{"formula": "orthorhombic ordered Hg₀.₅Zn₀.₅As₂", "sg": "F222", "xc": "r2SCAN+rVV10", "net magnetization [μB/atom]": 0.00}
{"formula": "cubic TaRe", "sg": "Pm3̄m", "xc": "r2SCAN, fully quasi-harmonic", "αV/3 at 300 K (r2SCAN, full QHA) [ppm/K]": 4.7}
{"formula": "Bi2O2(TeO3)", "sg": "Aem2", "xc": "r2SCAN", "high-frequency dielectric constant ε∞ (r2SCAN)": 5.16}
{"formula": "hexagonal LuRu₃B₂", "sg": "P6/mmm", "xc": "r2SCAN", "net magnetization [μB/atom]": 0.00}
{"formula": "orthorhombic MgPdAs", "sg": "Pnma", "xc": "r2SCAN", "formation energy [eV per atom]": -0.57}
{"formula": "hexagonal ordered Hf₂Ga₀.₅Al₀.₅C", "sg": "P6̄m2", "xc": "r2SCAN", "electrical resistivity at 300 K [μΩ·cm]": 18.3}
{"formula": "rhombohedral silver(I) tricyanomethanide", "sg": "R3̄c", "xc": "G₀W₀@r2SCAN, before the exciton", "theoretical G0W0 band gap without excitonic effects [eV]": 4.75}
{"formula": "rhombohedral BeAuAlO₃", "sg": "R3m", "case": "wavelength: 1064", "xc": "crystal optics for second-harmonic generation (r2SCAN's bands, shifted to HSE06's gap)", "shortest phase-matched second-harmonic wavelength [nm]": 635}